Zr substituting for Se in free-standing monolayer 2H-WSe2
functional: r2SCAN+rVV10
remark: a lower bound, as the guest's own compounds aren't counted; not checked against measurements
E^f[D^0] at the W-rich limit, with hcp Zr as the Zr reservoir: 1.71 eV
E^f[D^0] at the Se-rich limit, with hcp Zr as the Zr reservoir: 2.52 eV